Calculated properties

SrY2S3 (Immm) by HSE (remark: doubtful: it includes the strain energy of another functional's geometry) → energy relative to the P-3m1 (form 1) phase 35.53 meV/atom